First-principles data

DFT (PBEsol) run on ordered Al₀.₇₅Ga₀.₂₅ [Pm3̄m, #221] finished: volume = 16 Å³ per atom
PET-OMat-S (machine-learned potential) run on YNi₂GeP [I4mm, #107] finished: shear modulus (Hill average) = 60.91 GPa, Young's modulus (Hill average) = 157.6 GPa, elastic constant C11 = 209.4 GPa, elastic constant C12 = 59.65 GPa, elastic constant C13 = 103.2 GPa, elastic constant C33 = 200.4 GPa
BLYP run on RuPSe [P2₁/c, #14], at p = 6 GPa finished: calculated band gap = 0.3 eV
DFT-LDA run on MgTaAu2 [P4/mmm] finished: calculated band gap = 0.0 eV
r2SCAN meta-GGA run on TaInS2 [P-6m2], +2.4% uniaxial strain along [0001] finished: resistivity from phonons at 300 K (along c) = 64.74 μΩ cm, electrons' mean free path at 300 K = 5.529 nm
r2SCAN meta-GGA run on Sc2ZrIn [P4/mmm], -1% biaxial strain in the (001) plane finished: strain normal to the (001) plane = 1.487 %
r2SCAN meta-GGA run on ordered Cd₀.₂₅Zn₀.₇₅Se₀.₇₅Te₀.₂₅ [P3m1, #156] (remark: without LO-TO splitting) finished: highest zone-center phonon frequency = 228 cm⁻¹
PET-OMat-S+D3(BJ) (machine-learned potential) run on Sb6S3Se2Te4 [Cm], at 4.5 GPa finished: volume = 26 Å³ per atom
PET-OMAD-S (machine-learned potential) run on Pt₅Sn [P1̄, #2] finished: highest zone-centre vibration of the computed cell = 180.8 cm⁻¹
OFR2 run on ScAu₂Zn [P4/mmm, #123] finished: density of states within about 0.2 eV of the Fermi level = 0.402 states/eV per atom, mean Fermi velocity = 7.305 10⁵ m/s
optPBE-vdW run on Cs2SrPb2Se4 [C2/m] finished: hole mass (harmonic mean over directions) = 1.190 m_e
HSE06+BSE run on ScIn2GaO6 [P-6m2] finished: refractive index at 589 nm with excitons = 2.119